Computed values

(11-20)-oriented BaCd2P2 surface [P-3m1], 8.9 Å thin film by GGA-PBEsol -> ionization energy 3.88 eV
AgTlTe [Pnma], (010) surface, 4.9 Å film by GGA-PBE (remark: doubtful: the cells may differ in a second way, such as a distortion that only some of them made, so their differences needn't come from the stated change) -> ionization energy 3.71 eV